formula; symmetry; method; result
Ba2CuZn6Al; #166; r2SCAN; "nearest neighbours (Cu–Zn) 2.38 Å; nearest neighbours (Zn–Al) 2.65 Å; nearest neighbours (Ba–Zn) 3.42 Å"
LaRhSn; #62; r2SCAN; "colour CIELAB (L*) 73; colour CIELAB (a*) 1; colour CIELAB (b*) -4; colour CIELAB (C*) 5"
K3PuF6; #14; r2SCAN; "electron density of states mass 31 m_e; effective density of conduction states at 300 K 4.3e+21 per cm³; distance to the next conduction band of its spin 0.00 eV; distance to the conduction bottom of the other spin 0.62 eV; hole density of states mass 27 m_e; effective density of valence states at 300 K 3.6e+21 per cm³"
Tl2(HF2)F; Immm; r2SCAN+rVV10; formation energy -1.83 eV/atom
La4Pt; #87; r2SCAN; "colour CIELAB (L*) 84; colour CIELAB (a*) -1; colour CIELAB (b*) 5; colour CIELAB (C*) 5"
Mn2C; #60; r2SCAN; "magnetisation 1.98 T; spin polarisation at Fermi level -27 %"
ScGeSe; #129; r2SCAN; "electrons per atom (filled shells, Sc 3d) 1.8; electrons per atom (filled shells, Ge 4s) 1.4; band centre from the Fermi level (filled shells, Ge 4s) -8.23 eV; electrons per atom (filled shells, Ge 4p) 2.8; electrons per atom (filled shells, Se 4p) 4.7; band centre from the Fermi level (filled shells, Se 4p) -3.12 eV"
GdBiO4; P21/c; r2SCAN; "electron mass (at 8° from [101]) 0.43 m_e; electron mass (along b) 0.45 m_e; electron mass (at 8° from [10−1]) 0.53 m_e"